La3Rh2In3 (P-62m) by SCAN+rVV10 -> density of states within about 0.2 eV of the Fermi level 0.678 states/eV per atom
La5PSe4 (I4/mmm) by optB88-vdW -> density of states within about 0.2 eV of the Fermi level 0.503 states/eV per atom
tetragonal Fe₅Ir (P4/mmm, no. 123), (101) face, 8.0 Å thin film by DFT-r2SCAN -> density of states within about 0.2 eV of the Fermi level 0.631 states/eV per atom, spin polarisation near the Fermi level -44.67 %, largest spin moment on one atom 3.306 μB
Y4Rh2Au, (10-11) film, about 12 Å thick (on the ordered crystal's own axes), with La for the outermost Y by DFT-HSE06 -> density of states within about 0.2 eV of the Fermi level 0.613 states/eV per atom
PdNiIn3 (P-3m1), (10-10) surface, 15.4 Å film by DFT-HSE06 -> density of states within about 0.2 eV of the Fermi level 0.307 states/eV per atom
tetragonal UAsS (P4/nmm, no. 129), (100) face, 9.5 Å thin film by PBEsol+SOC (remark: doubtful: the cells may be in different spin or electronic states, so their differences needn't come from the stated change) -> density of states within about 0.2 eV of the Fermi level 1.579 states/eV per atom, largest spin moment on one atom 1.892 μB, largest orbital moment on one atom, in size 2.356 μB
tetragonal Ba₂As (I4/mmm, no. 139), (100) face, 7.4 Å thin film by DFT-PBEsol -> density of states within about 0.2 eV of the Fermi level 0.668 states/eV per atom
tetragonal Ta₅Pd (P4/mmm, no. 123), (101) face, 12.4 Å thin film by DFT-r2SCAN -> density of states within about 0.2 eV of the Fermi level 0.851 states/eV per atom
Co5NiGa6 (Cmmm), (010) surface, 18.1 Å film by DFT-PBEsol -> density of states within about 0.2 eV of the Fermi level 0.607 states/eV per atom, spin polarisation near the Fermi level 11.16 %, largest spin moment on one atom 0.259 μB
monoclinic Nb₆CP₂ (C2/m, no. 12) by HSEsol -> density of states within about 0.2 eV of the Fermi level 0.346 states/eV per atom
rhombohedral KRuO₃ (R-3m, no. 166), (10-11) face, 17.9 Å thin film by AM05 -> density of states within about 0.2 eV of the Fermi level 0.489 states/eV per atom
monoclinic Ru₂Rh₃Pt₄ (C2/m, no. 12), (100) face, 10.9 Å thin film by optB88-vdW -> density of states within about 0.2 eV of the Fermi level 1.507 states/eV per atom
orthorhombic TaPd₂ (Immm, no. 71), (010) face, 7.7 Å thin film by DFT-HSE06 -> density of states within about 0.2 eV of the Fermi level 0.567 states/eV per atom
tetragonal MgScHfFe (P4mm, no. 99) by mTASK -> density of states within about 0.2 eV of the Fermi level 0.573 states/eV per atom, mean Fermi velocity 4.244 10⁵ m/s
rhombohedral PtPd₃Cu₃ (R-3, no. 148), (0001) face, 8.7 Å thin film by DFT-HSE06 -> density of states within about 0.2 eV of the Fermi level 0.566 states/eV per atom
trigonal Pt₃Bi₄Te₂ (P31m, no. 157), (10-10) face, 12.2 Å thin film by DFT-HSE06 -> density of states within about 0.2 eV of the Fermi level 0.403 states/eV per atom
rhombohedral InGa₃N₂Sb₂ (R3m, no. 160) by DFT-PBEsol -> density of states within about 0.2 eV of the Fermi level 0.249 states/eV per atom
orthorhombic Zr₂Zn₃ (Cmcm, no. 63), (001) face, 8.4 Å thin film by r²SCAN+SOC -> density of states within about 0.2 eV of the Fermi level 1.120 states/eV per atom
trigonal CrTi₂MoN₄ (P3m1, no. 156) by DFT-HSE06 (remark: doubtful: the average over energy may be far from the value at the Fermi level itself, and can even change the other way) -> density of states within about 0.2 eV of the Fermi level 0.424 states/eV per atom
Hf3ZrN3 (R3m) by DFT-HSE06 (remark: doubtful: the average over energy may be far from the value at the Fermi level itself, and can even change the other way) -> density of states within about 0.2 eV of the Fermi level 0.450 states/eV per atom
hexagonal Sr₂Au₃Al₆ (P-62m, no. 189), (10-10) face, 6.9 Å thin film by vdW-DF2 (remark: doubtful) -> density of states within about 0.2 eV of the Fermi level 0.587 states/eV per atom
Hf2Ni4ZnAl (P-3m1) by r²SCAN+rVV10 -> density of states within about 0.2 eV of the Fermi level 0.624 states/eV per atom
Pd₄Au₅, film, in (100) orientation,, roughly 8 Å in thickness, a {110} face of the cubic parent, outermost gold substituted with zinc by DFT-r2SCAN -> density of states within about 0.2 eV of the Fermi level 0.465 states/eV per atom
L12 Pt₃In, (111) face, 11.5 Å thin film by PBEsol+SOC -> density of states within about 0.2 eV of the Fermi level 0.810 states/eV per atom